Computed values

| compound | symmetry | case | method | remark | surface energy [J/m2] |
|---|---|---|---|---|---|
| Ag₂CdSiS₂Se₂ (110) | Fmm2, No. 42 | slab thickness = 11.3 Å | hybrid DFT (HSE06) | - | 0.54 |
| In₄NP₃ (112̄0) | P3m1, No. 156 | slab thickness = 4.0 Å | BEEF-vdW | doubtful: it includes the strain energy of another functional's geometry | 0.42 |